gas-phase DEA pathway from RhH(PF₃)₂ to the fragment anion PF₃⁻ and its neutral counterpart RhH(PF₃)
functional: r²SCAN-D4//ωB97X-D3(BJ)
remark: not checked against measurements
0 K thermochemical threshold energy: 1.86 eV

gas-phase dissociative ionization e⁻ + BCl2(Me-amd) → BCl(Me-amd)⁺ + Cl + 2 e⁻, Me-amd: N,N'-dimethylacetamidinato
functional: ωB97M-V//ωB97X-D3(BJ)
remark: not checked against measurements
0 K thermochemical threshold energy: 9.84 eV